a regular As-As bond with added F near the interface of Al2O3 on As-terminated GaAs(001), 1.0 Å into the GaAs from interface 1, the upper As-terminated (001) face of GaAs against Al2O3 | HISS (remark: one site in one model; one charge is only metastable; the passivant doesn't stay bonded at the defect; the defect moves or rebonds away from this site; includes a wider rearrangement of the stack; the same calculation in HSE06 missed its lab check) | energy of the 0/-1 transition level relative to the valence-band edge of GaAs -0.12 eV
surface-hydroxylated bixbyite Y₂O₃(111) (3.1 × 10¹⁴ bridging OH/cm²) after HCl uptake of 3.1 × 10¹⁴ cm⁻², reaction HCl(g) → HCl(surface, split or whole), 1.94 nm^2 surface supercell | r2SCAN+rVV10 (remark: not checked against measurements; a rebuilt layer, which a real surface needn't reach) | integral reaction energy at this coverage, averaged from zero coverage -2.47 eV | mean energy change of the reaction on going from 2.1 nm⁻² to this coverage -2.15 eV
alpha-Al₂O₃, Ge_Al–C_O complex, charge 0, spin 1/2, about C1 symmetry, nucleus: Ge with 1 C at 1.83 Å and 5 O at 1.88 to 2.09 Å, part of the defect, 1.83 Å from the atom with the most spin | PBEsol on HSE06 geometries (remark: the isotropic part lacks core polarization) | isotropic ⁷³Ge hyperfine constant 27.1 MHz | anisotropic ⁷³Ge hyperfine coupling constant b (A∥ = a + 2b) -0.98 MHz
initially bare TiN(100), then modified (N replaced by 3 F: 1.4 per nm²), recoil ejection of Ti from the surface, kick along the outward normal to the Ti atom, which has 4 Ti-N and 1 Ti-F bonds to the surface and lies 2.04 Å below the highest atom, 0.71 nm² cell at 0 K | r2SCAN molecular dynamics (remark: not checked against measurements; the free atom's calculated spin isn't the real one's; from the kinematics of one elastic head-on hit from behind, so not a sputtering threshold) | E_min for He ions to deliver the threshold recoil 31.6 eV | E_min for Ne ions to deliver the threshold recoil 10.8 eV | E_min for Ar ions to deliver the threshold recoil 9.07 eV | E_min for Kr ions to deliver the threshold recoil 9.72 eV | E_min for Xe ions to deliver the threshold recoil 11.5 eV | lowest primary electron energy able to impart the threshold recoil 168 keV
[Au(CH₂N₅)₂]⁻ in aqueous solution, linear, singlet, ligand bound by 2 ring N; ligand, in any protonation state: 5-aminotetrazolate | ωB97M-V/SMD//B3LYP-D4 with no outer waters | intrinsic atomic orbital partial charge on gold 0.47 e | mean intrinsic atomic orbital charge per 5-aminotetrazolate ligand -0.73 e | intrinsic atomic orbital (IAO) charge of the most positive hydrogen 0.339 e
splitting of SiF₂N(CH₃)₂* into N(CH₃)₂* and SiF₂* on the Mo₅Si₃(110) surface with silicon as the outermost layer | optB88-vdW//rev-vdW-DF2 (remark: the same calculation in rev-vdW-DF2 missed its lab check) | intrinsic activation energy of the surface step, from the adsorbed reactant 0.80 eV
reaction Rh(acac)(cod)* + O* → Rh(cyclo[CCH2CH2CHCHCH2CH2CH])(acac)* + OH* on Rh(100), acac: acetylacetonate, cod: 1,5-cyclooctadiene | harmonic transition-state theory on RPBE//rev-vdW-DF2 | log10 of the forward rate constant in s⁻¹ at 200 °C, per site at unit coverages 7.4 | log10 of the forward rate constant in s⁻¹ at 300 °C, per site at unit coverages 8.3 | log10 of the forward rate constant in s⁻¹ at 400 °C, per site at unit coverages 8.9 | log10 of the backward rate constant in site⁻¹ s⁻¹ at 300 °C and unit coverages 3.8
β-Si₃N₄ (No. 176), Rh_Si center, charge 0, spin 1/2, about Cs symmetry, nucleus: N with 2 Si at 1.69 to 1.71 Å and 1 Rh at 1.95 Å, 1.95 Å from the atom with the most spin, mean of 2 alike | r2SCAN on HSE06 geometries (remark: in a test radical the isotropic part was over 25% off the all-electron value) | isotropic ¹⁴N hfcc 9.43 MHz | dipolar hyperfine coupling T of ¹⁴N (A∥ = A_iso + 2T) 5.85 MHz
SiH₃Cl on Si-terminated NbSi₂(101̄2) with 16.3 F atoms per nm² preadsorbed, cell cross-section 1.53 nm^2 | RPBE//rev-vdW-DF2 (remark: the same calculation in rev-vdW-DF2 missed its lab check on clean surfaces; the surface itself rearranges; an adsorbed state may be short-lived; it may split as it lands; the layer has a lower arrangement that the search missed; may include a further rebuilding of the surface) | surface binding energy of the adsorbate, Eb (negative if bound) 0.15 eV
initially bare 4H-SiC(11-20), after adsorbing 3.7 F per nm², reaction F(g) → F(surface), 1.07 nm² cell | RPBE//r2SCAN+rVV10 (remark: r2SCAN+rVV10 missed its lab check on metals) | integral reaction energy at this coverage, averaged from zero coverage -5.09 eV
orthorhombic hafnium oxide (HfO₂) (No. 29), Ta_Hf center, 0 charge state, S = 1/2, symmetry close to C1 | HSE06 (remark: the electron may be partly the host's own) | net unpaired spin on all hafnium atoms combined 0.06 electrons | net unpaired spin on all oxygen atoms combined 0.23 electrons | net unpaired spin on all tantalum atoms combined 0.71 electrons
gallium vacancy near the interface of HfO₂ with the (110) surface of GaAs, d = 1.1 Å from interface 2 on the GaAs side, lower GaAs (110) face contacting HfO₂, 3×As + 1×O coordination | HSE06 (remark: one site in one model; the defect moves or rebonds away from this site; this method missed its lab check) | energy of the 0/-1 transition level relative to the valence-band edge of GaAs 0.08 eV | EC − Et (0/-1, GaAs) 1.17 eV | (0/-1) charge transition level above the VBM of amorphous HfO₂ 3.19 eV | (0/-1) charge transition level below the CBM of amorphous HfO₂ 2.37 eV
gaseous TiH4, name: titanium tetrahydride | binary-encounter-Bethe (BEB) theory on G0W0 levels//ωB97X-D3(BJ) (remark: not checked against measurements) | maximum total electron ionization cross section σ_max 5.90 Å² | E(σ_max) for electron-impact ionization 67 eV
As-doped diamond (Fd-3m) with [As] = 5.5×10²¹ cm⁻³ (3.12 at.% on C sites), periodically repeated neutral dopants, lattice constants fixed at the undoped r2SCAN values, no SOC | TASK on r2SCAN geometries (remark: not checked against measurements) | rms electron–defect scattering matrix element of the dopant multiplied by supercell volume Ω, for q = 1.25 Å⁻¹ at 0.34 eV from the conduction band edge 14 eV Å³
reaction HfH(cyclo[CCHCHCHCH])Cp(NH)* → HfH(cyclo[CCHCHCHCH])(Cp)* + NH* on Hf/N-terminated HfN(100) | RPBE//rev-vdW-DF2 | intrinsic activation energy of the surface step, from the adsorbed reactant 1.86 eV
gas-phase dissociative ionization e⁻ + CoCp(CO)(CNMe) → CoCp(CO)⁺ + CNMe + 2 e⁻, CNMe: methyl isocyanide | B2GP-PLYP-D3(BJ)//ωB97X-D3(BJ) (remark: not checked against measurements; the double hybrid and the other functionals disagree; a ground state's spin is unsure) | 0 K thermochemical limit for the reaction 10.24 eV